We ran DFT (PBE) on MgMnF4 (magnesium manganese fluoride) (Cmmm) and found that its maximum first-shell Mg–neighbour separation r_max is 2.054 Å.